First-principles data

trigonal Cu3SSe2 (P3m1) was studied in SevenNet-l3i5 (machine-learned potential), where its energy of formation equals -0.15 eV/atom.